{"compound": "reaction [CH3][N]1[SiH]2[N]([CH3])[C]12[CH3]* → cyclo[C(CH3)N(CH3)SiHN(CH3)]* on Ni/Si-terminated NiSi(010) (axes b < a < c)", "method": "harmonic transition-state theory on r2SCAN+rVV10//rev-vdW-DF2", "remark": "the same calculation in rev-vdW-DF2 missed its lab check on barriers; a pose with a barely broken bond is lower; it probably has a faster way to split; an earlier saddle may be higher; further bonds break past the saddle", "log10 of the forward rate constant in s⁻¹ (200 °C)": 13.0, "log10 of the forward rate constant in s⁻¹ (300 °C)": 13.1, "log10 of the forward rate constant in s⁻¹ (400 °C)": 13.1}
{"compound": "HCOOH(a) → COOH(a) + H(a) on Rh(111) precovered with 1.3 hexafluoroacetylacetonato ligands/nm²", "system": "1.57 nm² cell, hfac: hexafluoroacetylacetonate", "method": "harmonic transition-state theory on rev-vdW-DF2", "remark": "this method missed its lab check on clean surfaces' barriers", "log10 of the forward rate constant in s⁻¹ (200 °C)": 8.4, "log10 of the forward rate constant in s⁻¹ (300 °C)": 9.1, "log10 of the forward rate constant in s⁻¹ (400 °C)": 9.6, "log10 of the backward rate constant in s⁻¹ (300 °C, per site at unit coverages)": 3.3}
{"compound": "conversion of the ring species cyclo[CH2CH2CHCHCH2CHCHCH]* to cyclo[CCHCH2CH2CHCHCH2CH]* with release of H* onto Pt(111)", "method": "harmonic transition-state theory on RPBE//rev-vdW-DF2", "log10 of the forward rate constant in s⁻¹ (200 °C)": 6.4, "log10 of the forward rate constant in s⁻¹ (300 °C)": 7.6, "log10 of the forward rate constant in s⁻¹ (400 °C)": 8.5, "log10 of the backward rate constant in s⁻¹ (300 °C, per site at unit coverages)": 7.4}
{"compound": "breakdown of CHCHCCHC already adsorbed on iridium (100) into CHCCHC* and CH*", "method": "harmonic transition-state theory on r2SCAN+rVV10//rev-vdW-DF2", "remark": "the same calculation in rev-vdW-DF2 missed its lab check on barriers", "log10 of the forward rate constant in s⁻¹ (200 °C)": 0.2, "log10 of the forward rate constant in s⁻¹ (300 °C)": 2.5, "log10 of the forward rate constant in s⁻¹ (400 °C)": 4.1, "log10 of the backward rate constant in s⁻¹ (300 °C, per site at unit coverages)": -2.4}